{"compound": "HfSeH2", "space_group": "R3m", "method": "RS-DDH", "calculated smallest direct gap [eV]": 1.114}
{"compound": "Ge2S3Se", "space_group": "Pm", "system": "in the Hf2S3Se lattice", "method": "HSE06+D3(BJ)", "calculated smallest direct gap [eV]": 1.206}
{"compound": "BaZrPb2O6", "space_group": "P4mm", "method": "HSE06 hybrid DFT", "calculated smallest direct gap [eV]": 2.666}
{"compound": "Li3CuI4", "space_group": "Amm2", "method": "DSH", "calculated smallest direct gap [eV]": 5.551}